| formula | space group | functional | lattice energy (E_latt) [kJ mol⁻¹] |
|---|---|---|---|
| monoclinic AsN9 | P2_1/c | r2SCAN+rVV10 | 105.4 |
| C4O2S4 | P21/c | r2SCAN+rVV10 | 101.3 |